We ran transition-state theory on optB88-vdW//r2SCAN+rVV10 (no better than guessing on published processes) on the initial uptake of MoOF4 with no inhibitor on TiN(111) having a complete layer of O at the next N positions with H on one O in three, as against amorphous SiO2 with 4.1 OH/nm² (at 10 Pa precursor) (remark: r2SCAN+rVV10 missed its lab check on sticking probabilities; first steps on ideal surfaces, not a film's selectivity; one patch of a glass that a learned potential made; the slab has a lower form; this approach missed its lab check on selectivity) and found that its base-10 logarithm of the oxidized-TiN-to-SiO2 uptake rate ratio at 250 °C is 0.1, its base-10 logarithm of the oxidized-TiN-to-SiO2 uptake rate ratio at 400 °C is 0.8 and its base-10 logarithm of the oxidized-TiN-to-SiO2 uptake rate ratio at 550 °C is 1.4.